{"compound": "Ir(111)/YVO4(100) (zircon structure) interface", "method": "r2SCAN+rVV10", "spacing [Å]": 2.04}
{"compound": "ScIn3 contact to GaP(110)", "method": "DFT (r2SCAN)", "interface energy [J/m²]": 0.48}